## tetragonal perovskite barium titanate, Li-on-Ba substitution
DD-RSH-CAM results
remark: the perfect host is probably unstable at 0 K; this method missed its lab check
highest stable charge: 1 e
lowest stable charge: -1 e

## ordered Hf$_{0.5}$Zr$_{0.5}$O$_2$ [P$\bar{1}$], Pb-on-Zr substitution, ordered phase of the alloy
DD-RSH-CAM results
remark: a further charge may be stable
highest stable charge: 0.00 e
lowest stable charge: -2 e

## luzonite-type Ga$_{0.75}$Al$_{0.25}$As, Mn-on-Al substitution, ordered phase of the alloy
DD-RSH-CAM results
remark: this method missed its lab check
highest stable charge: 0.00 e
lowest stable charge: -1 e

## galena (lead sulfide) [Fm$\bar{3}$m], B-on-Pb substitution
DD-RSH-CAM results
remark: this method missed its lab check
highest stable charge: 1 e
lowest stable charge: 0.00 e

## ordered AlSb$_{0.5}$As$_{0.5}$ [P$\bar{4}$m2], Ag-on-Al substitution, ordered phase of the alloy
DD-RSH-CAM results
highest stable charge: 0.00 e
lowest stable charge: -2 e

## stibnite antimony trisulfide, Mg-on-Sb substitution, substitutional on Wyckoff letter c (multiplicity 4), sulfur coordination number 6, mean neighbour distance 2.84 Å
HSE06 results
remark: not checked against measurements
highest stable charge: 1 e
lowest stable charge: -1 e

## α-bismuth telluride, Ba-on-Bi substitution
DD-RSH-CAM results
remark: this method missed its lab check
highest stable charge: 0.00 e
lowest stable charge: -1 e

## zinc-blende GaP [F-43m], Ce on Ga's site
DD-RSH-CAM results
remark: not checked against measurements
highest stable charge: 1 e
lowest stable charge: 0.00 e

## ordered Mg$_{0.5}$Zn$_{0.5}$O [Pmc2$_1$], Bi-on-Zn substitution, ordered phase of the alloy
r2SCAN with HSE06 band edges results
remark: a further charge may be stable; a charge may not be stable
highest stable charge: 3 e

## substitutional F on the Te site in freestanding GaTe monolayer
dielectric-dependent range-separated hybrid r2SCAN results
highest stable charge: 1 e
lowest stable charge: -1 e

## alpha-tellurium dioxide [P4$_1$2$_1$2], vanadium-on-Te substitution
HSE06 results
remark: a further charge may be stable; this method missed its lab check
highest stable charge: 1 e
lowest stable charge: -3 e

## wurtzite BeO [P63mc], Na on Be's site
DD-RSH-CAM results
remark: a lower state may be missing; a further charge may be stable; this method missed its lab check
highest stable charge: 2 e
lowest stable charge: -1 e

## ordered In$_{0.25}$Al$_{0.75}$As [P$\bar{4}$3m], Ca-on-Al substitution, ordered phase of the alloy
r2SCAN with HSE06 band edges results
remark: a further charge may be stable; this method missed its lab check
highest stable charge: 0.00 e
lowest stable charge: -1 e

## ordered GeSe$_{0.25}$S$_{0.75}$ [P$\bar{1}$], Br-on-Se substitution, ordered phase of the alloy
HSE06 results
remark: a further charge may be stable; this method missed its lab check
highest stable charge: 1 e
lowest stable charge: -1 e

## zinc-blende ZnS [F-43m], Fe on Zn's site
DD-RSH-CAM results
remark: this method missed its lab check
highest stable charge: 1 e
lowest stable charge: 0.00 e

## Zn2SnO4 [P4122], interstitial Ti
r2SCAN with HSE06 band edges results
remark: a lower state may be missing; the guest may have taken a host atom's site; a further charge may be stable
highest stable charge: 4 e

## ordered ZnSe$_{0.25}$S$_{0.75}$ [P$\bar{4}$3m], As-on-Zn substitution, ordered phase of the alloy
r2SCAN with HSE06 band edges results
remark: a charge may not be stable
highest stable charge: 2 e

## ordered Mg$_{0.5}$Zn$_{0.5}$Se [P$\bar{4}$m2], Ni-on-Mg substitution, ordered phase of the alloy
r2SCAN+rVV10 with HSE06 band edges results
remark: this method missed its lab check
highest stable charge: 1 e
lowest stable charge: -1 e

## ordered GeSe$_{0.75}$S$_{0.25}$ [P$\bar{1}$], Na-on-Ge substitution, ordered alloy, Wyckoff position 2i with 1 S and 2 Se neighbors at an average distance of 2.53 Å
HSE06 results
remark: not checked against measurements
highest stable charge: 0.00 e
lowest stable charge: -1 e

## BiSbTe$_3$ [P2/m], B at an interstitial site, ordered phase of the alloy
r2SCAN+rVV10 with HSE06 band edges results
remark: a charge may not be stable; a lower state may be missing; a further charge may be stable; this method missed its lab check
highest stable charge: 3 e

## AlSb [F-43m], interstitial Li
r2SCAN+rVV10 with HSE06 band edges results
remark: a lower state may be missing
highest stable charge: 1 e
lowest stable charge: 0.00 e

## Al8SbAs7 [F-43m], interstitial Si, an ordered alloy
DD-RSH-CAM results
remark: a lower state may be missing; a further charge may be stable; this method missed its lab check
highest stable charge: 2 e
lowest stable charge: 0.00 e

## orthorhombic germanium selenide, Cd-on-Ge substitution
HSE06 results
highest stable charge: 0.00 e

## silicon carbodiimide nitride (Si$_2$CN$_4$) [Aea2], Mn at an interstitial site
r2SCAN with HSE06 band edges results
remark: a lower state may be missing
highest stable charge: 2 e
lowest stable charge: -2 e